{"formula": "bare tungsten(110)", "case": "reaction [C3H9O3Si]* + Hf(NMe2)4 → NMe2* + [C3H9O3Si]Hf(NMe2)3* (Hf(NMe2)4 = tetrakis(dimethylamido)hafnium) at a full inhibitor layer of trimethoxy(phenyl)silane (bound by SiPh(OMe)3 → SiC9H13O3* + ½ H2; 1.3 per nm²), at a gas pressure of 10 Pa, in a 1.48 nm² simulation cell", "xc": "transition-state theory on r²SCAN+rVV10", "remark": "not checked against measurements; from a constrained structure, not a true saddle; the product can fall back, so it assumes a further step that takes 1 s; with estimated vibrations", "log10 of the net rate per site in s⁻¹ at 150 °C, ignoring competing reactions": -6.9, "log10 of the net rate per site in s⁻¹ at 250 °C, ignoring competing reactions": -6.9, "log10 of the net rate per site in s⁻¹ at 350 °C, ignoring competing reactions": -7.6}
{"formula": "non-crystalline SiO2 with 4.1 surface OH groups per square nanometer", "case": "reaction O-H* + HfCl4 → O-HfCl3* + HCl at a full inhibitor layer of (3-aminopropyl)triethoxysilane (bound by APTES + H* → SiC7H18NO2* + C2H6O; 1.4 per nm²), less one molecule per cell,, at a gas pressure of 10 Pa, in a 1.45 nm² simulation cell", "xc": "transition-state theory on r²SCAN+rVV10", "remark": "not checked against measurements; one patch of a glass that a learned potential made; the slab has a lower form; with estimated vibrations", "log10 of the net rate per site in s⁻¹ at 150 °C, ignoring competing reactions": 3.2, "log10 of the net rate per site in s⁻¹ at 250 °C, ignoring competing reactions": 4.1, "log10 of the net rate per site in s⁻¹ at 350 °C, ignoring competing reactions": 4.1}
{"formula": "bare ruthenium(0001)", "case": "reaction [C2H3O2]* + Ru(chd)(CO)3 → [C2H3O2]Ru(chd)(CO)2* + CO (Ru(chd)(CO)3 = tricarbonyl(1,3-cyclohexadiene)ruthenium) at a full inhibitor layer of acetic acid (bound by AcOH → C2H3O2* + ½ H2; 7.6 per nm²), at a gas pressure of 10 Pa, in a 1.57 nm² simulation cell", "xc": "transition-state theory on rev-vdW-DF2//r²SCAN+rVV10", "remark": "not checked against measurements; an unconfirmed saddle; with estimated vibrations", "log10 of the net rate per site in s⁻¹ at 150 °C, ignoring competing reactions": -27.2, "log10 of the net rate per site in s⁻¹ at 250 °C, ignoring competing reactions": -22.8, "log10 of the net rate per site in s⁻¹ at 350 °C, ignoring competing reactions": -19.8}
{"formula": "hydroxylated m-ZrO2(-111) slab carrying 4.5 bridging OH per nm²", "case": "reaction O-[C3H9Si]* + Hf(NMe2)4 → O-Hf(NMe2)3* + [C3H9Si]NMe2 (Hf(NMe2)4 = tetrakis(dimethylamido)hafnium) at a full inhibitor layer of (dimethylamino)trimethylsilane (bound by SiMe3(NMe2) + H* → SiC3H9* + C2H7N; 3.0 per nm²), less one molecule per cell,, at a gas pressure of 10 Pa, in a 1.33 nm² simulation cell", "xc": "transition-state theory on rev-vdW-DF2//r²SCAN+rVV10", "remark": "not checked against measurements; from a constrained structure, not a true saddle; the separated products may be too high; with estimated vibrations", "log10 of the net rate per site in s⁻¹ at 150 °C, ignoring competing reactions": -22.6, "log10 of the net rate per site in s⁻¹ at 250 °C, ignoring competing reactions": -19.5, "log10 of the net rate per site in s⁻¹ at 350 °C, ignoring competing reactions": -17.3}
{"formula": "TiN (100), bare", "case": "reaction [C6H6N]* + HfCl4 → Cl* + [C6H6N]HfCl3 at a full inhibitor layer of aniline (bound by aniline → C6H6N* + ½ H2; 4.5 per nm²), at a gas pressure of 10 Pa, in a 1.78 nm² simulation cell", "xc": "transition-state theory on r²SCAN+rVV10", "remark": "not checked against measurements; from a constrained structure, not a true saddle; in the adsorbed product the ligand only bridges to the surface; other bonds change too; the constraint may raise the top; with estimated vibrations", "log10 of the net rate per site in s⁻¹ at 150 °C, ignoring competing reactions": -14.1, "log10 of the net rate per site in s⁻¹ at 250 °C, ignoring competing reactions": -11.6, "log10 of the net rate per site in s⁻¹ at 350 °C, ignoring competing reactions": -9.9}
{"formula": "non-crystalline Al2O3 with 7.2 surface OH groups per square nanometer", "case": "reaction [C2H5O]* + Ru(tmm)(CO)3 → [C2H5O]Ru(tmm)(CO)2* + CO (Ru(tmm)(CO)3 = tricarbonyl(trimethylenemethane)ruthenium) at a full inhibitor layer of ethanol (bound by EtOH + OH* → C2H5O* + H2O; 5.4 per nm²), less one molecule per cell,, at a gas pressure of 10 Pa, in a 1.11 nm² simulation cell", "xc": "transition-state theory on HSE06-D3(BJ)//r²SCAN+rVV10", "remark": "not checked against measurements; a spectator ligand has slipped on or left its metal; from a constrained structure, not a true saddle; one patch of a glass that a learned potential made; the separated products may be too high; the slab has a lower form; the true top may be higher; with estimated vibrations", "log10 of the net rate per site in s⁻¹ at 150 °C, ignoring competing reactions": -21.9, "log10 of the net rate per site in s⁻¹ at 250 °C, ignoring competing reactions": -18.0, "log10 of the net rate per site in s⁻¹ at 350 °C, ignoring competing reactions": -15.4}
{"formula": "bare molybdenum(110)", "case": "reaction Mo(CO)6 → Mo(CO)5* + CO* at a full inhibitor layer of (dimethylamino)trimethylsilane (bound by SiMe3(NMe2) → SiC5H14N* + ½ H2; 2.0 per nm²), at a gas pressure of 10 Pa, in a 1.54 nm² simulation cell", "xc": "transition-state theory on optB88-vdW//r²SCAN+rVV10", "remark": "not checked against measurements; from a constrained structure, not a true saddle; its electronic state is in doubt; the inhibitors move aside, over an unknown barrier; the rate leaves out the wait in a deeper state, so may be far too fast; the top may be a constrained point on the way into the layer; with estimated vibrations", "log10 of the net rate per site in s⁻¹ at 150 °C, ignoring competing reactions": -6.4, "log10 of the net rate per site in s⁻¹ at 250 °C, ignoring competing reactions": -5.5, "log10 of the net rate per site in s⁻¹ at 350 °C, ignoring competing reactions": -4.9}
{"formula": "bare copper(111)", "case": "reaction Zr(NMe2)4 → Zr(NMe2)3* + NMe2* (Zr(NMe2)4 = tetrakis(dimethylamido)zirconium), at a gas pressure of 10 Pa, in a 0.88 nm² simulation cell", "xc": "transition-state theory on rev-vdW-DF2//r²SCAN+rVV10", "remark": "this method missed its lab check on sticking probabilities; crowded by its periodic images; the product can fall back, so it assumes a further step that takes 1 s", "log10 of the net rate per site in s⁻¹ at 150 °C, ignoring competing reactions": -3.3, "log10 of the net rate per site in s⁻¹ at 250 °C, ignoring competing reactions": -6.0, "log10 of the net rate per site in s⁻¹ at 350 °C, ignoring competing reactions": -7.8, "log10 of the net rate per site in s⁻¹ at 450 °C, ignoring competing reactions": -9.1}
{"formula": "non-crystalline HfO2 with 6.7 surface OH groups per square nanometer", "case": "reaction Hf(NEtMe)4 → HfC12H32N4(H)* (in which the surface's O-H bond parts, with what it took from the surface in brackets; Hf(NEtMe)4 = tetrakis(ethylmethylamido)hafnium) at a full inhibitor layer of (dimethylamino)trimethylsilane (bound by SiMe3(NMe2) + H* → SiC3H9* + C2H7N; 2.5 per nm²), at a gas pressure of 10 Pa, in a 1.19 nm² simulation cell", "xc": "transition-state theory on HSE06-D3(BJ)//r²SCAN+rVV10", "remark": "not checked against measurements; a product has no bond to the surface, and might desorb; an unconfirmed saddle; one patch of a glass that a learned potential made; the product can fall back, so it assumes a further step that takes 1 s; with estimated vibrations", "log10 of the net rate per site in s⁻¹ at 150 °C, ignoring competing reactions": -12.9, "log10 of the net rate per site in s⁻¹ at 250 °C, ignoring competing reactions": -14.3, "log10 of the net rate per site in s⁻¹ at 350 °C, ignoring competing reactions": -15.3}
{"formula": "amorphous Si2N2O (1.7 NH2/nm², 3.4 OH/nm², 3.4 NH/nm²)", "case": "reaction O-H* + SiMe3(NMe2) → O-SiMe3* + HNMe2 (SiMe3(NMe2) = (dimethylamino)trimethylsilane), at a gas pressure of 10 Pa, in a 1.18 nm² simulation cell", "xc": "transition-state theory on rev-vdW-DF2//r²SCAN+rVV10", "remark": "this method missed its lab check on sticking probabilities; its edge-sharing tetrahedra may be unusually reactive; one patch of a glass that a learned potential made; the slab has a lower form", "log10 of the net rate per site in s⁻¹ at 150 °C, ignoring competing reactions": -1.0, "log10 of the net rate per site in s⁻¹ at 250 °C, ignoring competing reactions": -1.3, "log10 of the net rate per site in s⁻¹ at 350 °C, ignoring competing reactions": -1.5, "log10 of the net rate per site in s⁻¹ at 450 °C, ignoring competing reactions": -1.6}
{"formula": "non-crystalline TiO2 with 4.1 surface OH groups per square nanometer", "case": "reaction O-H* + Hf(MeCp)2Me(OMe) → O-Hf(MeCp)2Me* + MeOH (Hf(MeCp)2Me(OMe) = methoxo(methyl)bis(methylcyclopentadienyl)hafnium), at a gas pressure of 10 Pa, in a 1.46 nm² simulation cell", "xc": "transition-state theory on ωB97M-V//r²SCAN+rVV10", "remark": "r2SCAN+rVV10 missed its lab check on sticking probabilities; one patch of a glass that a learned potential made; with estimated vibrations", "log10 of the net rate per site in s⁻¹ at 150 °C, ignoring competing reactions": 4.1, "log10 of the net rate per site in s⁻¹ at 250 °C, ignoring competing reactions": 4.1, "log10 of the net rate per site in s⁻¹ at 350 °C, ignoring competing reactions": 4.0, "log10 of the net rate per site in s⁻¹ at 450 °C, ignoring competing reactions": 3.7}
{"formula": "non-crystalline InGaZnO4 with 6.9 surface OH groups per square nanometer", "case": "reaction Ru(tmm)(CO)3 → Ru(tmm)(CO)2* + CO (Ru(tmm)(CO)3 = tricarbonyl(trimethylenemethane)ruthenium), at a gas pressure of 10 Pa, in a 1.16 nm² simulation cell", "xc": "transition-state theory on r²SCAN+rVV10", "remark": "this method missed its lab check on sticking probabilities; one patch of a glass that a learned potential made; the slab has a lower form; with estimated vibrations", "log10 of the net rate per site in s⁻¹ at 150 °C, ignoring competing reactions": -9.3, "log10 of the net rate per site in s⁻¹ at 250 °C, ignoring competing reactions": -7.6, "log10 of the net rate per site in s⁻¹ at 350 °C, ignoring competing reactions": -6.5, "log10 of the net rate per site in s⁻¹ at 450 °C, ignoring competing reactions": -5.6}
{"formula": "Cu2O(100) with a bridging OH density of 5.6 nm⁻², as a model of the native oxide on Cu", "case": "reaction O-H* + Hf(MeCp)2Me(OMe) → O-Hf(MeCp)2(OMe)* + CH4 (Hf(MeCp)2Me(OMe) = methoxo(methyl)bis(methylcyclopentadienyl)hafnium), at a gas pressure of 10 Pa, in a 1.43 nm² simulation cell", "xc": "transition-state theory on r²SCAN+rVV10", "remark": "this method missed its lab check on sticking probabilities; with estimated vibrations", "log10 of the net rate per site in s⁻¹ at 150 °C, ignoring competing reactions": 1.0, "log10 of the net rate per site in s⁻¹ at 250 °C, ignoring competing reactions": 0.1, "log10 of the net rate per site in s⁻¹ at 350 °C, ignoring competing reactions": -0.5, "log10 of the net rate per site in s⁻¹ at 450 °C, ignoring competing reactions": -0.9}
{"formula": "bare TiSi2 (C54) (001)", "case": "reaction Mo(C6H6)2 → C12H11Mo* + H* (by C-H scission), at a gas pressure of 10 Pa, in a 1.57 nm² simulation cell", "xc": "transition-state theory on optB88-vdW//r²SCAN+rVV10", "remark": "r2SCAN+rVV10 missed its lab check on sticking probabilities; a lower, reacted state exists; a structure isn't fully relaxed; the saddle may be that of another motion; the slab has a lower form", "log10 of the net rate per site in s⁻¹ at 150 °C, ignoring competing reactions": -5.3, "log10 of the net rate per site in s⁻¹ at 250 °C, ignoring competing reactions": -4.2, "log10 of the net rate per site in s⁻¹ at 350 °C, ignoring competing reactions": -3.4, "log10 of the net rate per site in s⁻¹ at 450 °C, ignoring competing reactions": -2.8}
{"formula": "amorphous Si3N4 with 4.3 NH2 and 4.3 NH per nm²", "case": "reaction Mo(CO)6 → MoC6O6(NH2)* (in which the surface's Si-N bond parts, with what it took from the surface in brackets) at a full inhibitor layer of 2,2,6,6-tetramethyl-3,5-heptanedione (enol) (bound by Hthd + NH2* → C11H19O2* + NH3; 1.7 per nm²), 1.16 nm² cell, gas at 10 Pa", "xc": "transition-state theory on r²SCAN+rVV10", "remark": "not checked against measurements; from a constrained structure, not a true saddle; its edge-sharing tetrahedra may be unusually reactive; one patch of a glass that a learned potential made; the final products' energy is unknown; the slab has a lower form; with estimated vibrations", "log10 of the net rate per site in s⁻¹ at 150 °C, ignoring competing reactions": -50.1, "log10 of the net rate per site in s⁻¹ at 250 °C, ignoring competing reactions": -40.6, "log10 of the net rate per site in s⁻¹ at 350 °C, ignoring competing reactions": -34.1}
{"formula": "wurtzite CoO(0001) with 5.7 bridging OH per nm² (a model of cobalt's native oxide)", "case": "reaction O-H* + Mo(NMe2)4 → O-Mo(NMe2)3* + HNMe2 (Mo(NMe2)4 = tetrakis(dimethylamido)molybdenum), 1.40 nm² cell, gas at 10 Pa", "xc": "transition-state theory on optB88-vdW//r²SCAN+rVV10", "remark": "r2SCAN+rVV10 missed its lab check on sticking probabilities; a spin crossing wasn't calculated; an electron probably moves on adsorption; includes a rearrangement of the surface; its electronic state is in doubt; this method nearly closes the oxide's gap", "log10 of the net rate per site in s⁻¹ at 150 °C, ignoring competing reactions": 2.2, "log10 of the net rate per site in s⁻¹ at 250 °C, ignoring competing reactions": 3.9, "log10 of the net rate per site in s⁻¹ at 350 °C, ignoring competing reactions": 4.1, "log10 of the net rate per site in s⁻¹ at 450 °C, ignoring competing reactions": 4.1}
{"formula": "(OH + H)/Si(100)-(2×1) (1 OH and 1 H per dimer, all OH on the same side of the row)", "case": "reaction O-[C3H9Si]* + Ru(EtCp)2 → O-Ru(EtCp)* + [C3H9Si]EtCp (Ru(EtCp)2 = bis(ethylcyclopentadienyl)ruthenium) at a full inhibitor layer of (dimethylamino)trimethylsilane (bound by SiMe3(NMe2) + H* → SiC3H9* + C2H7N; 3.4 per nm²), at a gas pressure of 10 Pa, in a 1.18 nm² simulation cell", "xc": "transition-state theory on rev-vdW-DF2//r²SCAN+rVV10", "remark": "not checked against measurements; crowded by its periodic images; from a constrained structure, not a true saddle; the final products' energy is unknown; with estimated vibrations", "log10 of the net rate per site in s⁻¹ at 150 °C, ignoring competing reactions": -76.9, "log10 of the net rate per site in s⁻¹ at 250 °C, ignoring competing reactions": -62.8, "log10 of the net rate per site in s⁻¹ at 350 °C, ignoring competing reactions": -53.2}
{"formula": "non-crystalline Ta2O5 with 4.7 surface OH groups per square nanometer", "case": "reaction O-H* + Hf(NMe2)4 → O-Hf(NMe2)3* + HNMe2 (Hf(NMe2)4 = tetrakis(dimethylamido)hafnium) at a full inhibitor layer of bis(dimethylamino)dimethylsilane (bound by SiMe2(NMe2)2 + H* → SiC4H12N* + C2H7N; 3.1 per nm²), less one molecule per cell,, at a gas pressure of 10 Pa, in a 1.27 nm² simulation cell", "xc": "transition-state theory on ωB97M-V//r²SCAN+rVV10", "remark": "not checked against measurements; from a constrained structure, not a true saddle; one patch of a glass that a learned potential made; the slab has a lower form; with estimated vibrations", "log10 of the net rate per site in s⁻¹ at 150 °C, ignoring competing reactions": 0.7, "log10 of the net rate per site in s⁻¹ at 250 °C, ignoring competing reactions": -0.7, "log10 of the net rate per site in s⁻¹ at 350 °C, ignoring competing reactions": -1.7}